{"formula": "aqueous [Ge(C2H4O2)(OH)3]⁻ ion", "case": "trigonal bipyramidal, singlet, ligand bound by 2 alcohol O; ligand, in any protonation state: ethylene glycol", "xc": "B3LYP-D4/C-PCM with no outer waters", "shortest bond length from Ge to the ligand's alcohol O [Å]": 1.850, "longest bond length from Ge to the ligand's alcohol O [Å]": 1.909, "shortest bond length from Ge to hydroxide [Å]": 1.826, "longest bond length from Ge to hydroxide [Å]": 1.873}